DFT results

Formula, Space group, System, Theory, Remark, Result
trigonal ordered W0.5Mo0.5Al5, #149, "point defect Zn_{Al} (site 1 of 5), 1 in 30", HSE06, doubtful: it includes the strain energy of another functional's geometry, substitution energy 0.58 eV
trigonal AlIn2PAs2, #156, -, r²SCAN, -, lattice constant a 4.166 Å; lattice constant c 20.47 Å
trigonal TaTiN, #156, "point defect Zr_{Ti}, 25% Zr", r²SCAN, -, lattice constant a 3.062 Å; lattice constant c 4.906 Å; mean distance from the doped site to its 3 nearest neighbours 2.208 Å; change in volume per atom 3.847 %
tetragonal Pu2SOF2, #115, -, PBEsol+U, -, net magnetic moment 1.67 μB/atom
K4NaAt5, R-3m, "(11-20) surface, 5.0 Å film", HSEsol, -, ionization energy 6.01 eV
Co2Fe, I4/mcm, "(101) surface, 5.1 Å film", TASK, -, work function 3.87 eV
Ta2Nb4CN5, C2/m, "neutral C-on-N antisite (next to 5 Nb and 1 Ta), 36-atom cell", PBEsol, -, density of states within about 0.4 eV of the Fermi level 0.297 states/eV per atom
tetragonal EuOBr, #129, -, r²SCAN, -, density of states within about 0.4 eV of the Fermi level 0.634 states/eV per atom; spin polarisation near the Fermi level 96.26 %; largest spin moment on one atom 5.924 μB
CsAcSSe, R3m, "(11-20) surface, 8.9 Å film", sX-LDA, -, ionization energy 4.62 eV
orthorhombic VAu2BaSe4, #23, "(001) surface plane, 8.3 Å film", r²SCAN, -, mean distance to the nearest neighbour 2.509 Å; distance between the film's outermost nuclei 7.121 Å; shortest distance between two atoms 2.371 Å
orthorhombic AgPd5Ca6, #65, -, LDA, doubtful: it includes the strain energy of another functional's geometry, formation energy -0.63 eV/atom
rhombohedral ordered Mg0.875Zn0.125O, #166, "point defect In_{Mg} (site 2 of 4), 14.3% In", r²SCAN, -, computed gap between filled and empty levels 0.000 eV